DFT results

Calculations on the Ga-Si pair (Ga_Zr–Si_Zr) in monoclinic zirconium dioxide (charge 0, spin 1/2, about C1 symmetry, nucleus: Zr with 7 O at 2.04 to 2.36 Å, 2.16 Å from the atom with the most spin) with DFT-HSE06 (remark: a lower, rearranged state exists) yield a quadrupole coupling eQVzz/h of ⁹¹Zr of 30.0 MHz, a field-gradient asymmetry η of 0.79, a net spin on the atom (in its Voronoi cell) of -0.005 electrons, a net s spin on the atom (in its PAW sphere) of -0.001 electrons and a net d spin on the atom (in its PAW sphere) of -0.004 electrons.
Calculations on the W-vacancy pair (W_Hf–v_O) in ordered Hf₀.₅Zr₀.₅O₂ in Pc (polar orthorhombic phase, Hf and Zr in alternate (001) planes, charge -1, spin 1/2, on the O site with 1 Hf and 2 Zr at a mean 2.11 Å, about C1 symmetry, nucleus: Zr with 7 O at 2.03 to 2.32 Å, 3.44 Å from the atom with the most spin) with r2SCAN on HSE06 geometries (remark: not checked against measurements; this charge is never the stable one; the ground state is unsure) yield a quadrupole coupling eQVzz/h of ⁹¹Zr of -25.2 MHz.